{"formula": "LuGe2", "sg": "Cmmm, orthorhombic", "case": "biaxial ε∥ = -1%, (100) plane", "xc": "rev-vdW-DF2", "remark": "doubtful: the cell isn't fully relaxed", "electronic DOS in a window of about ±0.2 eV centered on the Fermi energy [states/eV per atom]": 0.361, "strain energy [meV per atom]": 1.183, "average in-plane stress (σxx + σyy)/2 (tensile > 0) [GPa]": -1.418}
{"formula": "GeCSe4", "sg": "C2/m", "xc": "DFT (PBE)", "calculated lowest direct band-gap energy E_dir [eV]": 0.648}